First-principles data

When the (001) surface of thallium gallium selenide TlGaSe2 [Cc] is calculated with r2SCAN+rVV10, the surface energy is 0.2 J/m2.
When the (21-31) surface of AsF5 [P63/mmc] is calculated with r2SCAN+rVV10, the surface energy is 0.1 J/m2.